Computed values

When Mn4FeAl5 (space group P4/mmm) is calculated with r2SCAN, the maximum magnetic moment on an individual atom is 3.15 μ_B, the magnetic polarization J is 0.00 T, the spin polarization ratio at the Fermi energy (absolute value) is 0.00 % and the min(E_non-FM) − EFM is -40 meV per magnetic atom.